According to HSE06, a Ca substitutional on Hf paired with a Sn substitutional on Hf (CaHf–SnHf) in monoclinic hafnium oxide in P21/c (charge -1, spin 1/2, about C1 symmetry, nucleus: Hf with 7 O at 1.98 to 2.32 Å, 2.09 Å from the atom with the most spin) (remark: this charge is never the stable one; the isotropic part lacks core polarization) has a principal ¹⁷⁷Hf hyperfine value (smallest in size) of -22.7 MHz, a principal ¹⁷⁷Hf hyperfine value (middle in size) of -24.5 MHz and a principal ¹⁷⁷Hf hyperfine value (largest in size) of -26.4 MHz.